Simulation summary

r2SCAN+D3(BJ) run on Te2Se (P63mc, No. 186), P = 3 GPa finished: dilatation ΔV/V = -7.766 %
DFT-PBEsol run on Au2Al (Cmc21, No. 36) finished: formation energy from the elements = -0.3 eV atom⁻¹ [measured: Au2Al (γ): formation enthalpy -104.7 kJ/mol, or -0.3617 eV/atom]
optB88-vdW run on TaV2C2 (R-3m, No. 166) finished: volume per atom = 11 Å3/atom
DFT-r2SCAN run on ordered AuSn0.75Ge0.25As (P1, No. 1) finished: mean bond length at the Ge site for 4-fold coordination = 2.548 angstrom
GW (G0W0 from r2SCAN) run on Ga5As2Sb3 (Imm2), on the lattice of Al5As2Sb3 finished: calculated lowest direct bandgap = 0.732 eV
SOGGA11 run on Mg2SeTe (R-3m) (remark: without LO-TO splitting) finished: highest optical phonon frequency at Γ = 315 cm⁻¹
PET-OMAD-S (machine-learned potential) run on Rb2AuCl (Cmcm) finished: lowest zone-centre optic mode frequency (negative when imaginary) = 21.39 cm⁻¹
DFT-r2SCAN run on ZrTaB4 (Immm) finished: near-Fermi-level density of states (DOS, window half-width ≈ 0.2 eV) = 0.227 states/eV per atom, Drude plasma energy ħω_p averaged over directions = 7.263 eV, directionally averaged resistivity–mean free path product = 8.870 10⁻¹⁶ Ω m²
DFT-r2SCAN run on Sn3Si6C (Imm2, No. 44), P = 1 GPa finished: volume per atom = 22 Å3/atom
DFT-r2SCAN run on ordered K0.5Rb0.5AlSe2 (Pm, No. 6), lattice fixed to that of KRbAl2S4 finished: static dielectric constant = 7
rVV10 run on Zr5VC6 (P-3m1) finished: near-Fermi-level density of states (DOS, window half-width ≈ 0.4 eV) = 0.280 states/eV per atom
r2SCAN+D3(BJ) run on Ba3Bi2O8 (R-3m, No. 166) (remark: without LO-TO splitting) finished: highest optical phonon frequency at Γ = 690 cm⁻¹